DFT results

PW91 gives cubic titanium orthosilicate (No. 216) an atomic volume of 21 Å3/atom.